Calculated properties

reaction MoCp2Cl2* → Mo(cyclo[CCHCHCHCH])CpCl2* + H* on Mo(110) precovered with 11.4 H per nm², slab cell with a surface area of 1.75 nm² | r2SCAN+rVV10//rev-vdW-DF2 (remark: the same calculation in rev-vdW-DF2 missed its lab check on clean surfaces' barriers; any barrier to entering the layer is left out) | transition-state level on the energy profile, with the gas-phase reactant as zero -1.60 eV